Calculations on layered hexagonal (held flat) AlN with La on 8.33% of the cation sites, with the dopants confined to every second basal plane (stress-free, Al44La4N48 cell) with HSE06 on r2SCAN+rVV10 geometries (remark: this method missed its lab check) yield a calculated band gap (counting any defect levels) of 3.1 eV.